| formula | space group | functional | result | lab value |
|---|---|---|---|---|
| KPt3Si | Pm-3m | r2SCAN+rVV10 | density 11.08 g/cm³; energy above competing phases 507 meV/atom; cohesive energy 4.84 eV/atom; states at Fermi level 0.91 per eV per atom | - |
| GeOF2 | P21/c | r2SCAN+rVV10 | density 4.98 g/cm³; energy above competing phases -6 meV/atom; cohesive energy 4.49 eV/atom | - |
| InF3 | R-3c | r2SCAN+rVV10 | density 5.11 g/cm³; cohesive energy 4.16 eV/atom | density 4.39 g/cm³ (hexagonal, 298 K), cohesive energy 4.31 eV per atom (heats of formation) |
| Pb2TeO5 | C2/c | r2SCAN | density 8.70 g/cm³; energy above competing phases -29 meV/atom; cohesive energy 4.02 eV/atom | density 8.806 g/cm³ (ottoite, calculated from X-ray cell) |
| AcMgSi | P4/nmm | r2SCAN | density 5.85 g/cm³; cohesive energy 3.81 eV/atom; states at Fermi level 0.283 per eV per atom | - |
| AgCuO2 | C2/m | r2SCAN+rVV10 | density 7.28 g/cm³; energy above competing phases 32 meV/atom; cohesive energy 3.77 eV/atom; states at Fermi level 0.15 per eV per atom | - |
| KZr2Se4 | P2/m | PBE | density 4.37 g/cm³; energy above competing phases -51 meV/atom; cohesive energy 4.82 eV/atom; states at Fermi level 0.38 per eV per atom | - |
| GeS2 | P42/nmc | r2SCAN+rVV10 | density 3.42 g/cm³; cohesive energy 3.78 eV/atom | GeS2 (orthorhombic, Fdd2): density 2.94 g/cm³ (287 K); GeS2 (phase not stated): cohesive energy 3.63 eV per atom (heats of formation) |
| LaCoSi | P4/nmm | r2SCAN | density 6.18 g/cm³; energy above competing phases -69 meV/atom; cohesive energy 5.08 eV/atom; states at Fermi level 0.30 per eV per atom | - |
| CaAgP3O9 | P-1 | r2SCAN | density 3.59 g/cm³; energy above competing phases -7 meV/atom; cohesive energy 5.27 eV/atom | - |
| In2Zr4N3 | P-3m1 | r2SCAN | density 7.41 g/cm³; energy above competing phases 53 meV/atom; cohesive energy 6.03 eV/atom; states at Fermi level 0.45 per eV per atom | - |
| LaSBr | R-3m | r2SCAN+rVV10 | density 4.59 g/cm³; cohesive energy 5.33 eV/atom | LaSBr (CeSI type, orthorhombic, Pbca): density 4.72 g/cm³ (X-ray density) |